{"formula": "Nb₃In", "sg": "Pm3̄n", "xc": "GGA-PBEsol", "DOS within ~0.4 eV of E_F [states/eV per atom]": 1.309}
{"formula": "V3Ni", "sg": "Pm-3n", "xc": "GGA-PBE", "remark": "doubtful", "DOS within ~0.4 eV of E_F [states/eV per atom]": 1.242}
{"formula": "ordered Ba₀.₅Sr₀.₅Al₄", "sg": "P4/mmm", "case": "1/1 superlattice", "xc": "LDA", "DOS within ~0.4 eV of E_F [states/eV per atom]": 0.281}
{"formula": "ordered Ta₀.₂₅Nb₀.₇₅N", "sg": "Pmm2", "xc": "LAK", "DOS within ~0.4 eV of E_F [states/eV per atom]": 0.160}
{"formula": "CoPd", "sg": "P-6m2", "case": "1 + 1 superlattice", "xc": "r²SCAN", "DOS within ~0.4 eV of E_F [states/eV per atom]": 0.912, "spin polarisation of the electronic states near the Fermi level [%]": -71.69, "largest local spin magnetic moment μ_spin [μB]": 2.137, "measured": "CoPd (phase not stated): ordered moment = 1.97 μB (for Co, neutron diffraction)"}
{"formula": "Ca₃La₃Pb₂", "sg": "R3̄m", "case": "2/2 superlattice", "xc": "AM05", "DOS within ~0.4 eV of E_F [states/eV per atom]": 0.832}
{"formula": "Ga₄PAsBiSb", "sg": "Cm", "case": "1/1 superlattice", "xc": "GGA-PBEsol", "DOS within ~0.4 eV of E_F [states/eV per atom]": 0.094}
{"formula": "MoWSi₂C₄", "sg": "P3m1", "case": "1/1 superlattice", "xc": "WC", "DOS within ~0.4 eV of E_F [states/eV per atom]": 0.404}
{"formula": "CrMoN₂", "sg": "P6₃/mmc", "xc": "r²SCAN", "DOS within ~0.4 eV of E_F [states/eV per atom]": 0.622}
{"formula": "V2NbCN2", "sg": "Amm2", "xc": "GGA-PBEsol", "DOS within ~0.4 eV of E_F [states/eV per atom]": 0.371}
{"formula": "InSn", "sg": "P3m1", "case": "2/2 superlattice", "xc": "GGA-PBEsol", "DOS within ~0.4 eV of E_F [states/eV per atom]": 0.495}
{"formula": "CoNiTa4", "sg": "P4/mmm", "case": "1 + 1 superlattice", "xc": "revTPSS", "DOS within ~0.4 eV of E_F [states/eV per atom]": 1.050, "spin polarisation of the electronic states near the Fermi level [%]": 11.68, "largest local spin magnetic moment μ_spin [μB]": 0.853}
{"formula": "Ta4Si3Ge", "sg": "Pmmm", "xc": "GGA-PBE", "DOS within ~0.4 eV of E_F [states/eV per atom]": 0.430}
{"formula": "NbWAl10", "sg": "P312", "case": "1 + 1 superlattice", "xc": "LDA (VWN)", "remark": "doubtful", "DOS within ~0.4 eV of E_F [states/eV per atom]": 0.313}
{"formula": "HfZrCN", "sg": "P3m1", "xc": "SCAN", "DOS within ~0.4 eV of E_F [states/eV per atom]": 0.292}
{"formula": "CrSiMo₂N₄", "sg": "P6̄m2", "case": "1/1 superlattice", "xc": "r²SCAN", "DOS within ~0.4 eV of E_F [states/eV per atom]": 0.484}
{"formula": "RuPtIr₂Co₂", "sg": "Pm", "case": "1/1 superlattice", "xc": "PW91", "DOS within ~0.4 eV of E_F [states/eV per atom]": 1.204, "spin polarisation of the electronic states near the Fermi level [%]": -10.03, "largest local spin magnetic moment μ_spin [μB]": 1.483}
{"formula": "NbWS4", "sg": "P-6m2", "xc": "GFN1-xTB (tight binding)", "DOS within ~0.4 eV of E_F [states/eV per atom]": 0.491}
{"formula": "CoCuP₄", "sg": "P1̄", "xc": "GGA-PBEsol", "DOS within ~0.4 eV of E_F [states/eV per atom]": 0.224}
{"formula": "Nb₂Mo₂W₂IrPt", "sg": "P1", "case": "4/4 superlattice", "xc": "r²SCAN", "DOS within ~0.4 eV of E_F [states/eV per atom]": 0.936}
{"formula": "PtIrCo", "sg": "P3m1", "xc": "r²SCAN", "remark": "not the ground state", "DOS within ~0.4 eV of E_F [states/eV per atom]": 1.082, "spin polarisation of the electronic states near the Fermi level [%]": -15.09, "largest local spin magnetic moment μ_spin [μB]": 2.046}
{"formula": "C15 ZrFe₂", "xc": "GGA-PBE", "DOS within ~0.4 eV of E_F [states/eV per atom]": 0.889, "spin polarisation of the electronic states near the Fermi level [%]": -14.30, "largest local spin magnetic moment μ_spin [μB]": 1.823, "measured": "ordered moment = 1.56 μB (MgCu2 type, for Fe)"}
{"formula": "Tl₂AlGaSe₂Te₂", "sg": "R3m", "case": "1/1 superlattice", "xc": "LDA", "DOS within ~0.4 eV of E_F [states/eV per atom]": 0.163}
{"formula": "Pd2BiSn", "sg": "P-6m2", "xc": "GGA-PBE", "DOS within ~0.4 eV of E_F [states/eV per atom]": 0.465}
{"formula": "Co₂Ni₂CuPd", "sg": "P3m1", "case": "1/1 superlattice", "xc": "GGA-PBE", "DOS within ~0.4 eV of E_F [states/eV per atom]": 1.176, "spin polarisation of the electronic states near the Fermi level [%]": -66.72, "largest local spin magnetic moment μ_spin [μB]": 1.821}
{"formula": "FePt₂Ni", "sg": "Pmmm", "xc": "AM05", "DOS within ~0.4 eV of E_F [states/eV per atom]": 1.105, "spin polarisation of the electronic states near the Fermi level [%]": -25.17, "largest local spin magnetic moment μ_spin [μB]": 2.916}
{"formula": "Hf₂CN", "sg": "P4/mmm", "case": "1/1 superlattice", "xc": "r²SCAN", "DOS within ~0.4 eV of E_F [states/eV per atom]": 0.212}
{"formula": "PtNiSi", "sg": "F4̄3m", "xc": "GGA-PBEsol", "DOS within ~0.4 eV of E_F [states/eV per atom]": 0.464}
{"formula": "FeCoPdNi", "sg": "R3m", "xc": "GGA-PBEsol", "DOS within ~0.4 eV of E_F [states/eV per atom]": 1.243, "spin polarisation of the electronic states near the Fermi level [%]": -65.65, "largest local spin magnetic moment μ_spin [μB]": 2.725}
{"formula": "TiNbCrN₃", "sg": "P3̄m1", "xc": "r²SCAN", "DOS within ~0.4 eV of E_F [states/eV per atom]": 0.339, "spin polarisation of the electronic states near the Fermi level [%]": 13.25, "largest local spin magnetic moment μ_spin [μB]": 2.367}
{"formula": "La₂MnCoSiGe", "sg": "Pmm2", "case": "1/1 superlattice", "xc": "GGA-PBE", "remark": "doubtful: the average over energy may be far from the value at the Fermi level itself, and can even change the other way", "DOS within ~0.4 eV of E_F [states/eV per atom]": 0.849, "spin polarisation of the electronic states near the Fermi level [%]": -22.61}
{"formula": "Ga₃AsSb₂", "sg": "P3m1", "xc": "PBE+D3", "remark": "doubtful", "DOS within ~0.4 eV of E_F [states/eV per atom]": 0.053}